{"formula": "Co2NiPt3Cu6", "sg": "C2/m", "xc": "DFT (PBEsol)", "mixing enthalpy with respect to R-3m CoPtCu2 and R-3m NiPtCu2 [meV atom⁻¹]": 6.257, "Poisson's ratio (Voigt–Reuss–Hill average)": 0.326, "polycrystalline P-wave velocity [km s⁻¹]": 5.000, "transverse acoustic velocity vT in polycrystalline form [km s⁻¹]": 2.539, "Debye characteristic temperature from elastic data [K]": 366.8}